DFT results

Si(110) slab with H atoms on the remaining surface sites, band of the Si-Cl stretch of Cl bonded to Si (mixed with the motion of the slab's own bonds; one mode per cell) at the reacting site before the step Cl* + H* → HCl(g) (at two bonded surface atoms (Si-Cl and Ge-H)), A_cell = 1.3 nm²; r2SCAN+rVV10; harmonic frequency ω: 509 cm⁻¹; harmonic vibrational frequency upon H-to-D isotopic substitution: 514 cm⁻¹